Task: estimate the DFT (r2SCAN) result for a tin dopant on a vanadium site in palmierite-type Sr<sub>3</sub>V<sub>2</sub>O<sub>8</sub> (doped with 12.5% tin).
Answer: lattice constant a 5.658 angstrom, c-axis lattice parameter 20.15 angstrom, average distance from the impurity site to the 4 nearest atoms 1.930 angstrom and lattice volume change on a per-atom basis 1.917 %

Task: estimate the hybrid DFT (HSE06) result for Sn<sub>6</sub>GaGe<sub>8</sub>C<sub>3</sub> [P1, #1] (distant pair) (remark: doubtful: it includes the strain energy of another functional's geometry).
Answer: defect–defect interaction energy (negative if attractive) -0.202 eV